Simulation summary

Calculations on ZrMnSr<sub>2</sub>S<sub>5</sub> (Cmc2<sub>1</sub>) (calculated at 300 K) with r2SCAN yield a lattice thermal conductivity within one 100 nm grain (a) of 2.1 W/(m K), a lattice thermal conductivity within one 100 nm grain (b) of 0.76 W/(m K) and a lattice thermal conductivity within one 100 nm grain (c) of 0.65 W/(m K).
With r²SCAN+rVV10, we obtain for Ba6AsP3 (R3) (at 300 K) a lattice thermal conductivity within one 100 nm grain (a) of 0.79 W/(m K), a lattice thermal conductivity within one 100 nm grain (b) of 0.79 W/(m K) and a lattice thermal conductivity within one 100 nm grain (c) of 0.89 W/(m K).
Calculations on AlCoCuSe<sub>4</sub> (P4<sub>1</sub>22) (calculated at 600 K) with r2SCAN (remark: metallic, and in good metals electrons carry most of the heat; the lattice part leaves out scattering by electrons, so may be too high) yield a lattice thermal conductivity within one 100 nm grain (a) of 2.4 W/(m K), a lattice thermal conductivity within one 100 nm grain (b) of 2.4 W/(m K) and a lattice thermal conductivity within one 100 nm grain (c) of 2.5 W/(m K).
With r2SCAN, we obtain for Nb4Co5Bi5 (I-4) (at 600 K) a lattice thermal conductivity within one 100 nm grain (a) of 2.2 W/(m K), a lattice thermal conductivity within one 100 nm grain (b) of 2.2 W/(m K) and a lattice thermal conductivity within one 100 nm grain (c) of 2.7 W/(m K).
Calculations on ZrBiO<sub>4</sub> (P-1) (calculated at 300 K) with r2SCAN yield a lattice thermal conductivity within one 100 nm grain (a) of 2.0 W/(m K), a lattice thermal conductivity within one 100 nm grain (b) of 1.9 W/(m K) and a lattice thermal conductivity within one 100 nm grain (c) of 1.8 W/(m K).
Calculations on GaInSr<sub>2</sub>S<sub>5</sub> (Cmc2<sub>1</sub>) (calculated at 300 K) with r2SCAN yield a lattice thermal conductivity within one 100 nm grain (a) of 1.8 W/(m K), a lattice thermal conductivity within one 100 nm grain (b) of 0.60 W/(m K) and a lattice thermal conductivity within one 100 nm grain (c) of 0.83 W/(m K).
With r2SCAN, we obtain for MoDyO<sub>4</sub>F (P2<sub>1</sub>/c) (calculated at 300 K) a lattice thermal conductivity within one 100 nm grain (a) of 1.9 W/(m K), a lattice thermal conductivity within one 100 nm grain (b) of 1.6 W/(m K) and a lattice thermal conductivity within one 100 nm grain (c) of 2.3 W/(m K).
Calculations on GaInCoO<sub>4</sub> (Imma) (calculated at 300 K) with r²SCAN+U yield a lattice thermal conductivity within one 100 nm grain (a) of 8.8 W/(m K), a lattice thermal conductivity within one 100 nm grain (b) of 9.9 W/(m K) and a lattice thermal conductivity within one 100 nm grain (c) of 8.1 W/(m K).
Calculations on CdZnS2 (I-42d) (at 300 K) with r2SCAN yield a lattice thermal conductivity within one 100 nm grain (a) of 4.4 W/(m K), a lattice thermal conductivity within one 100 nm grain (b) of 4.4 W/(m K) and a lattice thermal conductivity within one 100 nm grain (c) of 3.9 W/(m K).
Calculations on AgRuP<sub>2</sub>O<sub>8</sub> (C2/m) (calculated at 600 K) with r2SCAN yield a lattice thermal conductivity within one 100 nm grain (a) of 1.4 W/(m K), a lattice thermal conductivity within one 100 nm grain (b) of 2.2 W/(m K) and a lattice thermal conductivity within one 100 nm grain (c) of 1.0 W/(m K).
With r2SCAN, we obtain for Zn<sub>5</sub>SeS<sub>4</sub> (P3m1) (calculated at 600 K) a lattice thermal conductivity within one 100 nm grain (a) of 4.6 W/(m K), a lattice thermal conductivity within one 100 nm grain (b) of 4.6 W/(m K) and a lattice thermal conductivity within one 100 nm grain (c) of 2.7 W/(m K).
Calculations on demicheleite-(Br) (bismuth sulfobromide) (Pnma) (calculated at 300 K) with r²SCAN+rVV10 yield a lattice thermal conductivity within one 100 nm grain (a) of 0.45 W/(m K), a lattice thermal conductivity within one 100 nm grain (b) of 1.9 W/(m K) and a lattice thermal conductivity within one 100 nm grain (c) of 0.49 W/(m K).
Calculations on Al<sub>2</sub>MgSe<sub>2</sub>S<sub>2</sub> (R-3m) (calculated at 600 K) with r²SCAN+rVV10 yield a lattice thermal conductivity within one 100 nm grain (a) of 7.2 W/(m K), a lattice thermal conductivity within one 100 nm grain (b) of 7.2 W/(m K) and a lattice thermal conductivity within one 100 nm grain (c) of 0.69 W/(m K).
With r2SCAN, we obtain for Na6CoS4 (P63mc) (at 300 K) a lattice thermal conductivity within one 100 nm grain (a) of 1.3 W/(m K), a lattice thermal conductivity within one 100 nm grain (b) of 1.3 W/(m K) and a lattice thermal conductivity within one 100 nm grain (c) of 1.5 W/(m K).
Calculations on Ba5Ir2O9 (P321) (at 300 K) with r2SCAN yield a lattice thermal conductivity within one 100 nm grain (a) of 1.1 W/(m K), a lattice thermal conductivity within one 100 nm grain (b) of 1.1 W/(m K) and a lattice thermal conductivity within one 100 nm grain (c) of 1.9 W/(m K).
With r²SCAN+rVV10, we obtain for Tl<sub>2</sub>B<sub>2</sub>Se<sub>7</sub> (C2/c) (calculated at 600 K) a lattice thermal conductivity within one 100 nm grain (a) of 0.38 W/(m K), a lattice thermal conductivity within one 100 nm grain (b) of 0.18 W/(m K) and a lattice thermal conductivity within one 100 nm grain (c) of 0.28 W/(m K).
Calculations on Co<sub>2</sub>CdF<sub>6</sub> (P-31m) (calculated at 300 K) with r²SCAN+U yield a lattice thermal conductivity within one 100 nm grain (a) of 3.9 W/(m K), a lattice thermal conductivity within one 100 nm grain (b) of 3.9 W/(m K) and a lattice thermal conductivity within one 100 nm grain (c) of 3.4 W/(m K).
Calculations on Yb<sub>2</sub>O<sub>2</sub>CN<sub>2</sub> (P-3m1) (calculated at 600 K) with r2SCAN yield a lattice thermal conductivity within one 100 nm grain (a) of 3.6 W/(m K), a lattice thermal conductivity within one 100 nm grain (b) of 3.6 W/(m K) and a lattice thermal conductivity within one 100 nm grain (c) of 2.2 W/(m K).
Calculations on Ca<sub>3</sub>SrGe<sub>2</sub> (Pmc2<sub>1</sub>) (calculated at 300 K) with r2SCAN yield a lattice thermal conductivity within one 100 nm grain (a) of 1.1 W/(m K), a lattice thermal conductivity within one 100 nm grain (b) of 1.0 W/(m K) and a lattice thermal conductivity within one 100 nm grain (c) of 1.1 W/(m K).
With r²SCAN+rVV10, we obtain for Gd<sub>2</sub>NBr<sub>3</sub> (P-1) (calculated at 600 K) a lattice thermal conductivity within one 100 nm grain (a) of 0.46 W/(m K), a lattice thermal conductivity within one 100 nm grain (b) of 0.49 W/(m K) and a lattice thermal conductivity within one 100 nm grain (c) of 0.68 W/(m K).
With r²SCAN+rVV10, we obtain for SnBeAg<sub>2</sub>Te<sub>4</sub> (I-42m) (calculated at 300 K) a lattice thermal conductivity within one 100 nm grain (a) of 1.4 W/(m K), a lattice thermal conductivity within one 100 nm grain (b) of 1.4 W/(m K) and a lattice thermal conductivity within one 100 nm grain (c) of 0.88 W/(m K).
Calculations on BP (R-3m) (at 600 K) with r2SCAN yield a lattice thermal conductivity within one 100 nm grain (a) of 69 W/(m K), a lattice thermal conductivity within one 100 nm grain (b) of 69 W/(m K) and a lattice thermal conductivity within one 100 nm grain (c) of 52 W/(m K).
Calculations on Ba2MnS3 (Pnma) (at 600 K) with r²SCAN+rVV10 yield a lattice thermal conductivity within one 100 nm grain (a) of 0.90 W/(m K), a lattice thermal conductivity within one 100 nm grain (b) of 1.4 W/(m K) and a lattice thermal conductivity within one 100 nm grain (c) of 0.76 W/(m K).
With r2SCAN, we obtain for VCa<sub>2</sub>O<sub>4</sub>Cl (Pbcm) (calculated at 300 K) a lattice thermal conductivity within one 100 nm grain (a) of 1.5 W/(m K), a lattice thermal conductivity within one 100 nm grain (b) of 2.5 W/(m K) and a lattice thermal conductivity within one 100 nm grain (c) of 1.7 W/(m K).